[MS1] HfRuNi4 (#216): magnetic moment = 0.35 μB per atom
[DFT-PBEsol] SrAu2Sn2 (#129) (remark: doubtful): density of states within about 0.2 eV of the Fermi level = 0.429 states/eV per atom
[DFT (r2SCAN)] Sc2TaVO8 (#38): theoretical band gap = 3.63 eV
[rev-vdW-DF2] AsAt3 (#148) (remark: doubtful): electron effective mass = 0.28 electron masses